{"formula": "ZrN", "sg": "P63/mmc", "case": "(10-10) surface, 8.2 Å film", "xc": "GGA-PBEsol", "surface energy per unit area [J m⁻²]": 1.75}
{"formula": "Ca₂N", "sg": "No. 166", "case": "(112̄0) face, 7.1 Å film", "xc": "GGA-PBEsol", "surface energy per unit area [J m⁻²]": 0.84}
{"formula": "AlGaInP₃", "sg": "No. 156", "case": "(112̄0) face, 5.9 Å film", "xc": "MS2", "remark": "doubtful: it includes the strain energy of another functional's geometry", "surface energy per unit area [J m⁻²]": 0.87}
{"formula": "NbVSe₄", "sg": "No. 14", "case": "(001) face, 8.6 Å film", "xc": "r²SCAN", "remark": "doubtful: it includes the strain energy of another functional's geometry", "surface energy per unit area [J m⁻²]": 0.72}
{"formula": "NiPd₂RuGe₂", "sg": "No. 115", "case": "(001) face, 12.8 Å film", "xc": "MACE-MPA-0 (machine-learned potential)", "surface energy per unit area [J m⁻²]": 1.13}
{"formula": "ordered InTe₀.₅S₀.₅", "sg": "No. 31", "case": "(100) face, 8.5 Å film", "xc": "GGA-PBEsol", "remark": "doubtful: it includes the strain energy of another functional's geometry", "surface energy per unit area [J m⁻²]": 0.41}
{"formula": "CaB6", "sg": "Pm-3m", "case": "(110) surface, 5.9 Å film", "xc": "GGA-PBEsol", "remark": "doubtful: it includes the strain energy of another functional's geometry", "surface energy per unit area [J m⁻²]": 3.03}
{"formula": "ordered In₀.₅Ga₀.₅P", "sg": "No. 156", "case": "(112̄0) face, 4.0 Å film", "xc": "GGA-PBEsol", "remark": "doubtful: it includes the strain energy of another functional's geometry", "surface energy per unit area [J m⁻²]": 0.55}
{"formula": "monoclinic AlGaO₃", "case": "(001) face, 11.1 Å film", "xc": "DFT-LDA", "remark": "doubtful: it includes the strain energy of another functional's geometry", "surface energy per unit area [J m⁻²]": 1.77}
{"formula": "ordered Ta₀.₅Nb₀.₅P", "sg": "No. 8", "case": "(010) face, 6.6 Å film", "xc": "PET-OMat-S (machine-learned potential)", "surface energy per unit area [J m⁻²]": 2.57}
{"formula": "GaLi₂PTe", "sg": "No. 123", "case": "(110) face, 10.1 Å film", "xc": "DFT-LDA", "remark": "doubtful: it includes the strain energy of another functional's geometry", "surface energy per unit area [J m⁻²]": 0.40}
{"formula": "hcp Rh", "sg": "P63/mmc", "case": "(0001) surface, 4.4 Å film", "xc": "DFT-LDA", "remark": "doubtful: it includes the strain energy of another functional's geometry", "surface energy per unit area [J m⁻²]": 2.57}
{"formula": "TaPbS2", "sg": "P63/mmc", "case": "(11-20) surface, 6.8 Å film", "xc": "GGA-PBEsol", "remark": "doubtful: it includes the strain energy of another functional's geometry", "surface energy per unit area [J m⁻²]": 1.17}
{"formula": "GeSi2N4", "sg": "P21/m", "case": "(010) surface, 7.4 Å film", "xc": "GGA-PBE", "remark": "doubtful: it includes the strain energy of another functional's geometry", "surface energy per unit area [J m⁻²]": 2.41}
{"formula": "ordered Si₁.₅Ge₀.₅C", "sg": "No. 5", "case": "(100) face, 10.2 Å film", "xc": "SevenNet-0 (machine-learned potential)", "surface energy per unit area [J m⁻²]": 0.88}
{"formula": "zeta-Fe2N-type W₂C", "case": "(001) face, 5.2 Å film", "xc": "GGA-PBEsol", "surface energy per unit area [J m⁻²]": 3.49}
{"formula": "AlCo", "sg": "No. 166", "case": "(112̄0) face, 6.7 Å film", "xc": "PET-OMat-S (machine-learned potential)", "surface energy per unit area [J m⁻²]": 1.87}
{"formula": "Cu₃In₂YO₆", "sg": "No. 12", "case": "(010) face, 5.1 Å film", "xc": "GGA-PBEsol", "surface energy per unit area [J m⁻²]": 0.94}
{"formula": "TiSi", "sg": "Cmmm", "case": "(010) surface, 6.3 Å film", "xc": "GGA-PBE", "surface energy per unit area [J m⁻²]": 1.11}
{"formula": "tetragonal InAgSe₂", "case": "(110) face, 10.9 Å film", "xc": "GGA-PBEsol", "remark": "doubtful: it includes the strain energy of another functional's geometry", "surface energy per unit area [J m⁻²]": 0.37}
{"formula": "NbTaO₅", "sg": "No. 11", "case": "(010) face, 5.7 Å film", "xc": "GGA-PBEsol", "surface energy per unit area [J m⁻²]": 0.71}
{"formula": "TiGeSi", "sg": "No. 15", "case": "(001) face, 8.7 Å film", "xc": "GGA-PBEsol", "remark": "doubtful: it includes the strain energy of another functional's geometry", "surface energy per unit area [J m⁻²]": 1.94}
{"formula": "CdS", "sg": "No. 194", "case": "(101̄0) face, 13.2 Å film", "xc": "r²SCAN", "surface energy per unit area [J m⁻²]": 0.59}
{"formula": "PtRh", "sg": "No. 166", "case": "(101̄0) face, 4.7 Å film", "xc": "GGA-PBEsol", "surface energy per unit area [J m⁻²]": 2.35}
{"formula": "ScMgSe₂I", "sg": "No. 119", "case": "(100) face, 4.3 Å film", "xc": "MACE-MPA-0 (machine-learned potential)", "surface energy per unit area [J m⁻²]": 0.17}
{"formula": "AlCo₂Nb", "sg": "No. 123", "case": "(110) face, 7.8 Å film", "xc": "PET-OMat-S (machine-learned potential)", "surface energy per unit area [J m⁻²]": 2.24}
{"formula": "RuCo", "sg": "No. 63", "case": "(001) face, 11.7 Å film", "xc": "optB86b-vdW", "remark": "doubtful: it includes the strain energy of another functional's geometry", "surface energy per unit area [J m⁻²]": 3.15}
{"formula": "CuAl", "sg": "R-3m", "case": "(11-20) surface, 6.9 Å film", "xc": "GGA-PBEsol", "surface energy per unit area [J m⁻²]": 1.31}
{"formula": "LaBO₃", "sg": "No. 62", "case": "(010) face, 7.6 Å film", "xc": "GGA-PBEsol", "surface energy per unit area [J m⁻²]": 1.34}
{"formula": "BaCd₂SbBi", "sg": "No. 156", "case": "(112̄0) face, 4.9 Å film", "xc": "revPBE", "remark": "doubtful: it includes the strain energy of another functional's geometry", "surface energy per unit area [J m⁻²]": 0.32}
{"formula": "zinc-blende GaP", "case": "(110) face, 21.1 Å film", "xc": "r²SCAN", "remark": "doubtful: it includes the strain energy of another functional's geometry", "surface energy per unit area [J m⁻²]": 0.91, "measured": "surface energy 1.9 J/m² (zinc-blende, (110) face)"}
{"formula": "GeSb₂Se₂Te₂", "sg": "No. 166", "case": "(101̄1) face, 10.6 Å film", "xc": "DFT-LDA", "surface energy per unit area [J m⁻²]": 0.40}